Q: What does r²SCAN+rVV10 give for Hg2O (#15)?
A: The incompressibility is 46 GPa.

Task: estimate the DFT (r2SCAN) result for Ir5Si3 (#55).
Answer: average volume per atom 13.7 A^3/atom

Task: estimate the r²SCAN+rVV10 result for TlMgPS4 (#82).
Answer: formation energy -0.73 eV atom⁻¹

Task: estimate the DFT (r2SCAN) result for K2MgCdBr6 (#11).
Answer: computed direct gap Eg^dir 3.80 eV

Task: estimate the DFT (r2SCAN) result for SrB2P2O9 (#5).
Answer: calculated density 3.24 g/cm^3, formation energy with respect to competing phases 43 meV atom⁻¹ and energy of cohesion 6.00 eV atom⁻¹

Q: What does DFT (r2SCAN) give for TaFe3Sb2 (#115)?
A: The magnetization M is 0.00 Bohr magnetons per atom.

Q: What does DFT (PBE) give for MgGaGe (P4/nmm)?
A: The formation energy is -0.01 eV atom⁻¹.

Task: estimate the r²SCAN+rVV10 with independent particles and HSE06's gap, where absorption reaches 1 per μm result for SrZrSe2S (Pnma) (gap: HSE06, wavelength: 589, thickness: 500).
Answer: photon energy at which the absorption coefficient reaches 1 μm⁻¹ 1.94 eV